Crystal & Space group & Functional & Magnetic moment per atom [Bohr magnetons per atom] \\
\hline
Cr1 Ni1 Te2 & R3m, #160 & GGA-PBEsol & 0.70 \\